Compound & Symmetry & Functional & Result \\
\hline
triclinic Bi$_{2}$MgTiO$_{6}$ & P1 & DFT (r2SCAN) & energy separation between the two highest valence bands 0.14 eV \\
monoclinic RbNaRuO$_{3}$ & C2/c & DFT (r2SCAN) & EFG tensor eigenvalue V$_{zz}$ for Rb 5.57 ×10²¹ V/m²; EFG asymmetry (Rb) 0.66; absolute value of eQV_zz/h at the rubidium nucleus 18.0 MHz; maximum rubidium nuclear quadrupole resonance (NQR) frequency 9.61 MHz; EFG tensor eigenvalue V$_{zz}$ for Na 0.54 ×10²¹ V/m²; EFG asymmetry (Na) 0.88 \\
Y3Au4Zn7 & C2/m & DFT (r2SCAN) & reflectivity for light of wavelength 450 nm 56 %; reflectivity for light of wavelength 550 nm 60 %; reflectivity for light of wavelength 633 nm 66 %; reflectivity for light of wavelength 650 nm 67 % \\
monoclinic Mg$_{8}$Cu$_{2}$In & C2/m & DFT (r2SCAN) & absolute value of eQV_zz/h at the indium nucleus 56.1 MHz; maximum indium nuclear quadrupole resonance (NQR) frequency 8.77 MHz \\